Calculations on HfZrSbP [R3m, No. 160] with DFT (PBEsol) yield a lowest ω_opt(Γ) (< 0 if imaginary) of 134.5 cm^-1.

Calculations on Nb₃CuAu₂Zn₆ [Cmmm, No. 65] (uniaxial strain ε = -1.2% along [010]) with DFT (PBEsol) (remark: without LO-TO splitting) yield a highest phonon wavenumber at q = 0 (without LO–TO splitting) of 238 cm^-1.